Calculations on gaseous SnH2(PMe3)⁺ (doublet, cation of: dihydrido(trimethylphosphine)tin) with ωB97X-D3(BJ) yield a Sn–H distance (center to ligand) of 1.703 Å, a distance between Sn and P of 2.520 Å, a H-Sn-H bond angle of 115 deg and an angle H-Sn-P of 103 deg.
Calculations on gaseous SnH2(AsH3) (name: (arsine)dihydridotin) with ωB97X-D3(BJ) yield a Sn–H distance (center to ligand) of 1.768 Å, a distance between Sn and As of 2.733 Å, an angle As-Sn-H of 81 deg and a H-Sn-H bond angle of 92 deg.
Calculations on gaseous SnHBr⁺ (doublet, cation of: bromohydridotin) with ωB97X-D3(BJ) yield a distance between Sn and H of 1.742 Å, a distance between Sn and Br of 2.377 Å and an angle Br-Sn-H of 116 deg.
Calculations on gaseous SnH3Cl with PBE0-D3(BJ) yield a r(Sn-H) between the central atom and the ligand of 1.702 Å, a r(Sn-Cl) between the central atom and the ligand of 2.336 Å, an intrinsic atomic orbital (IAO) charge of the central Sn atom of 0.81 e and a Bader partial charge on the Sn centre of 1.57 e.
Calculations on gaseous SnHMe3 with PBE0-D3(BJ) yield a r(Sn-H) between the central atom and the ligand of 1.722 Å, a r(Sn-C) between the central atom and the ligand of 2.146 Å, an intrinsic atomic orbital (IAO) charge of the central Sn atom of 1.03 e and a Bader partial charge on the Sn centre of 1.55 e.
With ωB97X-D3(BJ), we obtain for gaseous SnH3(SH)⁺ (doublet, cation of: trihydrido(sulfanyl)tin) a Sn–H distance (center to ligand) of 1.682 Å, a distance between Sn and S of 2.585 Å, a smallest ∠(H–Sn–H) of 117 deg, a maximum H-Sn-H angle of 119 deg and an angle H-Sn-S of 98 deg.